The model's 4 O atoms bonded to two Al and two Zn in the amorphous Al2O3 in a stack of amorphous Al2O3 on amorphous InGaZn4O7 was studied in PBEsol on HSE06 geometries (remark: atoms' shifts narrowly missed their lab check; one small model of the interface), where its mean initial-state O 1s binding-energy shift (relative to the mean line inside the amorphous Al2O3) equals 0.51 eV, its lowest initial-state O 1s binding-energy shift (relative to the mean line inside the amorphous Al2O3) equals 0.31 eV and its highest initial-state O 1s binding-energy shift (relative to the mean line inside the amorphous Al2O3) equals 0.88 eV. Within ωB97M-V/SMD//B3LYP-D4, aqueous F⁻-induced Si–Si bond cleavage in SiF3–SiF3, a cluster model for silicon (associative attack at 1 molar etchant, with 3 more water molecules included explicitly) (remark: this method missed its lab check) is found to have a Gibbs energy barrier at 25 °C (largest rise from the reactants or any minimum reached first) of 42.9 kJ/mol and a log10 of the Eyring rate per bond in s⁻¹ (25 °C, 1 mol/L of etchant) of 5.3. a free-standing (-111) slab of monoclinic (P21/c) ZrO2 with 6 cation layers (bare, doped with 1 La for Zr and 1 F for O per 44 Å² cell, dopants in the middle layers) was studied in one-shot HSE06 on r2SCAN+rVV10 orbitals and geometries (remark: not checked against measurements), where its solution energy (taking up hexagonal La2O3 and HF and giving off monoclinic ZrO2 and H2O) equals 0.136 eV per La. Within LAK on r2SCAN geometries, an In atom (bonded to 5 O at 2.00 to 2.23 Å) in amorphous phase of In-Ga-Zn-O with 3:1:1 cation stoichiometry (defect-free, melt-quenched sample 6) (remark: such values missed their lab check, which had only other elements; a learned potential made the glass) is found to have a quadrupole coupling C_Q of ¹¹⁵In of -276 MHz. Within HISS, interstitial H near the amorphous SiO2/β-Ga2O3(-201) interface (5.2 Å into the β-Ga2O3 from interface 2, bonded to 1 O at charge +1, bonded to 2 Ga at charge -1, Fermi level at the VBM of β-Ga2O3, against H2 molecules) (remark: one site in one model; its depth differs with its charge; not checked against measurements) is found to have a formation energy (charge +1) of -3.49 eV. Within r2SCAN on HSE06 geometries, W on Hf's site next to a vacancy of O in HfZrO4 (space group Pc) (polar orthorhombic phase, Hf and Zr in alternate (001) planes, charge 0, spin 1, on the O site with 2 Hf and 2 Zr at a mean 2.19 Å, about C1 symmetry, nucleus: W with 6 O at 2.07 to 2.17 Å, part of the defect and with the most spin) (remark: transition-metal guests' couplings missed their lab check; the orbital term is left out, and may be large; the isotropic part lacks core polarization; in a test radical the isotropic part was over 25% off the all-electron value) is found to have an axial ¹⁸³W hyperfine coupling b (A∥ = a + 2b) of 6.13 MHz. Within r2SCAN+rVV10, HBr on the hydroxylated MgO(111) surface (bridging OH, 13.1 per nm²) (coverage 1.09 per nm², reacted: split into Br (unbound) and H (on O), 1 Br-H bond opened) (remark: not checked against measurements; other products may be lower) is found to have a reactive adsorption energy from the gas (negative if exothermic) of -1.28 eV. SiH2I2* dissociation into SiHI2* and H* on Si-terminated NbSi2(10-12) with 6.5 preadsorbed Br atoms per nm² (1.53 nm² of surface per periodic cell) was studied in r2SCAN+rVV10//rev-vdW-DF2 (remark: the same calculation in rev-vdW-DF2 missed its lab check on clean surfaces' barriers; the surface itself rearranges; the layer rearranges into a higher form than its reference, and a lower one may exist; the barrier may be far too high, as the top wasn't joined to the reactant; no saddle, as the path falls straight to the products), where its energy of the proposed path's top above the adsorbed reactant equals 1.42 eV, its energy of the proposed path's top above the separately adsorbed products equals 1.20 eV and its energy of the proposed path's top relative to the gas-phase reactant equals 0.93 eV.